rhombohedral lanthanum aluminum oxide, silicon-strontium pair (SiAl–SrLa), C1-symmetric defect with net charge 0
functional: PBEsol at r2SCAN's lattice
mean separation of the defect's silicon atom from 6 neighbouring oxygen atoms: 1.819 Å